Crystal  System  Method  Remark  ¹⁷O quadrupolar coupling constant C_Q [MHz]  EFG asymmetry parameter η
amorphous indium gallium oxide with an atomic In:Ga ratio of 3:1  O atom (neighbours Ga at 1.96 Å (which has 4 O), In at 2.07 Å (5 O), In at 2.08 Å (5 O); 3.62 Å from the defect) at interstitial H (charge -1; as H on metal; nearest metals Ga at 1.7 Å, In at 2.3 Å, Ga at 2.9 Å, Ga at 3.2 Å and In at 3.3 Å)  r2SCAN  such values missed their lab check; a learned potential made the glass; usually not the lowest form at this charge; the sign means little, as η is near 1  -3.25  0.98